| formula | system | functional | result |
|---|---|---|---|
| Zn0.67Mg0.33O in the flat-layer P6_3/mmc-type hexagonal structure (planarity imposed), cation sites 12.5% occupied by Al and 6.25% vacant for charge neutrality | zero pressure, one Zn23Mg16Al6O48 SQS | r²SCAN+rVV10 | average QTAIM atomic charge of Zn 1.31 e; average QTAIM atomic charge of Mg 1.74 e; average QTAIM atomic charge of Al 2.58 e; average QTAIM atomic charge of O -1.53 e |
| Na+Y co-substituted rocksalt ZnO (cation-site fractions: 16.7% Na, 16.7% Y) | zero pressure, one Zn32Na8Y8O48 SQS | r²SCAN+rVV10 | average QTAIM atomic charge of Zn 1.30 e; average QTAIM atomic charge of Y 2.16 e; average QTAIM atomic charge of Na 0.85 e; average QTAIM atomic charge of O -1.37 e |
| zb-ZnS:Cd with Cd on 8.33% of cation sites | zero pressure, one Zn44Cd4S48 SQS | r²SCAN+rVV10 | average QTAIM atomic charge of Zn 0.97 e; average QTAIM atomic charge of Cd 0.92 e; average QTAIM atomic charge of S -0.96 e |